First-principles data

PBEsol run on SiSn (P63mc), -1.5% biaxial strain in the (0001) plane finished: calculated VBM–CBM gap = 0.36 eV
HSEsol run on ScNi4Ga (Cmmm) finished: density of states within about 0.2 eV of the Fermi energy = 0.349 states/eV per atom
r2SCAN run on V2Sn (I4/mmm) finished: compression modulus = 160 GPa
PET-OMAD-S (machine-learned potential) run on ordered Sn0.75Ge0.25O2 (No. 47) finished: lowest zone-centre optic mode frequency (negative when imaginary) = 48.66 cm⁻¹
r2SCAN run on In2GaAlP4 (Cm), -1.2% biaxial strain in the (100) plane finished: longest center-to-vertex distance in the In coordination polyhedron = 2.553 Å, out-of-plane strain normal to (100) = 0.640 %
evGW@r2SCAN run on Ga2In2TeS3Se2 (No. 1) finished: calculated VBM–CBM gap = 2.64 eV
PBEsol run on Zr2TiRh9 (No. 164) finished: lowest zone-centre optic mode frequency (negative when imaginary) = 106.9 cm⁻¹
r2SCANh run on Ac4N2Te3 (No. 12) finished: calculated VBM–CBM gap = 1.64 eV
r2SCAN run on Cs3Ag2Cl2Br3 (No. 139), under uniaxial strain of -2% in the [110] direction (remark: without LO-TO splitting) finished: highest-frequency Γ mode without LO–TO splitting = 205 cm⁻¹
r2SCAN run on RbBe2F5 (No. 5), +4.5% shear, axes [001] and [010] finished: average distance from each atom to its closest neighbor = 1.676 Å, smallest first-neighbour distance of beryllium = 1.487 Å, longest center-to-vertex distance in the Be coordination polyhedron = 1.579 Å
HSE06 run on Cd2HgZn3S6 (P3m1), +1% biaxial strain in the (10-10) plane finished: calculated VBM–CBM gap = 1.79 eV
HSE06 run on Fe3Rh (Pm-3m) (remark: not the ground state) finished: lowest zone-centre optic mode frequency (negative when imaginary) = 123.1 cm⁻¹
r2SCAN run on Mn2CoZn (No. 99), under biaxial strain of +0.75% in the (100) plane finished: density of states within about 0.2 eV of the Fermi energy = 0.730 states/eV per atom, Fermi-surface average of vF = 2.728 10⁵ m/s, near-EF spin polarization = -48.56 %, largest atomic spin magnetic moment = 3.981 μ_B, energy difference ΔE with respect to the unstrained lattice = 0.625 meV/atom, average in-plane stress (σxx + σyy)/2 (tensile > 0) = 0.926 GPa
HISS run on AgPtCuAl (No. 47) finished: density of states within about 0.4 eV of the Fermi energy = 0.278 states/eV per atom, max. Γ phonon freq. (computed cell) = 251.2 cm⁻¹
r2SCAN run on Ba2AuP (No. 160) finished: lowest zone-centre optic mode frequency (negative when imaginary) = 49.94 cm⁻¹, directionally averaged lattice thermal conductivity κL at room temperature = 1.022 W m⁻¹ K⁻¹, κph(300 K) perpendicular to the c axis = 1.135 W m⁻¹ K⁻¹, κL along the c axis at room temperature = 0.796 W m⁻¹ K⁻¹, isotopically pure lattice thermal conductivity κ_pure at room temperature, averaged over x, y and z = 1.023 W m⁻¹ K⁻¹
r2SCAN run on V2PdN (P63/mmc) finished: density of states within about 0.2 eV of the Fermi energy = 0.619 states/eV per atom
LDA run on ScIn2N3 (No. 164), under biaxial strain of -0.5% in the (0001) plane finished: calculated VBM–CBM gap = 1.12 eV
HSE06+BSE run on Al2GeO5 (Cmcm) finished: refractive index at 589 nm including excitonic effects = 1.857
HSE06 run on Ca2SnS4 (Pbam) finished: calculated VBM–CBM gap = 1.77 eV [experiment: Ca2SnS4 (orthorhombic): band gap = 2.32 eV]
r2SCAN run on Ti3Mo2Pt (No. 123), under 2 GPa pressure finished: V/N = 15.5 Å³ per atom
LDA run on Ca2NbN3 (No. 15) finished: V/N = 14.7 Å³ per atom
r2SCAN+rVV10+SOC run on Mg2Cd2HgTe5 (No. 160), under 1.5 GPa pressure finished: V/N = 32.9 Å³ per atom
r2SCAN run on Cd6SeS5 (No. 189) finished: calculated minimum direct band gap = 1.120 eV
HSE06 run on MgZn2Sn3O6 (No. 42) (remark: doubtful: it includes the strain energy of another functional's geometry) finished: MgSnO2–ZnSnO2 mixing energy (I4mm endmembers as reference) = 5.302 meV/atom